Computed values

[DFT-r2SCAN] Au2 Ba1 Zn6 (space group P4/mmm): imaginary part of the interband dielectric function at 3 eV = 5.1, imaginary part of the interband dielectric function at 5 eV = 3.1
[r²SCAN+U] CuRh2O4 (space group Fd-3m): imaginary part of the interband dielectric function at 0.5 eV = 7.6, imaginary part of the interband dielectric function at 0.75 eV = 8.3, imaginary part of the interband dielectric function at 1 eV = 3.6, imaginary part of the interband dielectric function at 1.25 eV = 3.8, imaginary part of the interband dielectric function at 1.5 eV = 1.7, imaginary part of the interband dielectric function at 2 eV = 4.2
[DFT-r2SCAN] C4 Ta3 Zr1 (space group Pm-3m): imaginary part of the interband dielectric function at 0.5 eV = 28, imaginary part of the interband dielectric function at 0.75 eV = 11, imaginary part of the interband dielectric function at 1 eV = 8.7, imaginary part of the interband dielectric function at 1.25 eV = 10, imaginary part of the interband dielectric function at 1.5 eV = 8.7, imaginary part of the interband dielectric function at 2 eV = 5.8
[DFT-r2SCAN] La1 Mg1 Sn2 (space group I-42m): imaginary part of the interband dielectric function at 0.5 eV = 34, imaginary part of the interband dielectric function at 0.75 eV = 38, imaginary part of the interband dielectric function at 1 eV = 35, imaginary part of the interband dielectric function at 1.25 eV = 32, imaginary part of the interband dielectric function at 1.5 eV = 33, imaginary part of the interband dielectric function at 2 eV = 30